Computed values

## triclinic lithium mercury gallium iodide Li2HgGa2I6 in P-1, triclinic
r2SCAN+rVV10 results
heat of formation: -0.75 eV per atom

## K3ThF7 in Cm
DFT-r2SCAN results
heat of formation: -3.69 eV per atom

## hexagonal lutetium silver silicide LuAgSi in P-62m, hexagonal
DFT-r2SCAN results
heat of formation: -0.59 eV per atom

## cubic lutetium nickel oxide LuNi7O12 in Im-3, cubic
r2SCAN+U results
heat of formation: -1.28 eV per atom

## rhombohedral titanium iron germanide Ti3Fe8Ge in R3m, rhombohedral
DFT-r2SCAN results
heat of formation: -0.15 eV per atom

## orthorhombic yttrium aluminum selenide Y2AlSe in Cmcm, orthorhombic
DFT-r2SCAN results
heat of formation: -1.30 eV per atom

## orthorhombic CrAsTe in Pca21, orthorhombic
DFT-r2SCAN results
heat of formation: -0.34 eV per atom

## tetragonal lithium yttrium cobalt fluoride LiYCoF6 in P42nm, tetragonal
r2SCAN+U results
heat of formation: -3.42 eV per atom

## Co3IrAl4 in P4/mmm
DFT-r2SCAN results
heat of formation: -0.66 eV per atom

## tetragonal copper titanium molybdenum selenide Cu6TiMoSe8 in P-42m, tetragonal
DFT-r2SCAN results
heat of formation: -0.54 eV per atom

## tetragonal Y4ScMg intermetallic in P4/mmm, tetragonal
DFT-r2SCAN results
heat of formation: 0.01 eV per atom

## monoclinic Na2Zn(SO4)2·4H2O in P21/c, monoclinic
DFT-r2SCAN results
heat of formation: -1.45 eV per atom

## β-thallous nitrate
DFT-r2SCAN results
heat of formation: -0.59 eV per atom
expt.: TlNO3 (Pnma): formation enthalpy -244 kJ/mol (298 K)

## monoclinic Sn6AsTe3Se2 in C2/m, monoclinic
r2SCAN+rVV10 results
heat of formation: -0.28 eV per atom

## La3Co4Al4 in I-43m
DFT-r2SCAN results
heat of formation: -0.29 eV per atom

## triclinic MnC6O6N2H6S2F6 in P-1, triclinic
r2SCAN+U+rVV10 results
heat of formation: -0.99 eV per atom

## cubic Nb6OsPt intermetallic in Pm-3, cubic
DFT-r2SCAN results
heat of formation: -0.40 eV per atom

## Sc4NiIn3 in P4/mmm
DFT-r2SCAN results
heat of formation: -0.53 eV per atom

## monoclinic barium zinc chromium fluoride BaZnCrF7 in P21/c, monoclinic
r2SCAN+U results
heat of formation: -3.31 eV per atom

## monoclinic cerium promethium chloride CePmCl5 in P21/m, monoclinic
r2SCAN+U results
heat of formation: -2.58 eV per atom

## tetragonal strontium scandium vanadium oxide Sr4ScV3O12 in I4/mmm, tetragonal
r2SCAN+U results
heat of formation: -3.09 eV per atom

## triclinic Fe2RhIr6 intermetallic in P-1, triclinic
DFT-r2SCAN results
heat of formation: -0.05 eV per atom

## cubic rhodium gallium boride Rh12GaB6 in Im-3, cubic
DFT-r2SCAN results
heat of formation: -0.34 eV per atom

## triclinic C8H12O2 in P-1, triclinic
r2SCAN+rVV10 results
heat of formation: -0.30 eV per atom

## tetragonal Mn4SiSb2 in I4/mcm, tetragonal
DFT-r2SCAN results
heat of formation: -0.18 eV per atom

## MgRuB4 in Pbam
DFT-r2SCAN results
heat of formation: -0.24 eV per atom

## rhombohedral lithium silver tin bromide Li3Ag2SnBr8 in R3m, rhombohedral
r2SCAN+rVV10 results
heat of formation: -1.02 eV per atom

## triclinic C16H30Si2 in P-1, triclinic
r2SCAN+rVV10 results
heat of formation: -0.10 eV per atom

## monoclinic KAlP4O12 in C2/m, monoclinic
DFT-r2SCAN results
heat of formation: -2.53 eV per atom

## orthorhombic lanthanum silicide La2Si in Pnma, orthorhombic
DFT-r2SCAN results
heat of formation: -0.59 eV per atom

## tetragonal barium lead chloride Ba3PbCl8 in I4/mmm, tetragonal
r2SCAN+rVV10 results
heat of formation: -2.61 eV per atom

## orthorhombic La3C2Br3 in C2221, orthorhombic
r2SCAN+rVV10 results
heat of formation: -1.51 eV per atom